Computed values

Li5TcO5 (C2/m) by r2SCAN meta-GGA -> hull distance 13 meV/atom, cohesive energy (E_coh) 4.57 eV atom⁻¹, theoretical density 3.47 g/cm3
Ca2La8Cr5Ti5O30 (P-1) by r²SCAN+U -> per-atom electron population of the occupied Ti(3d) states 2.0, mean energy of the filled titanium 3d states measured from the valence band edge -4.84 eV, per-atom electron population of the occupied O(2p) states 4.9, mean energy of the filled oxygen 2p states measured from the valence band edge -5.13 eV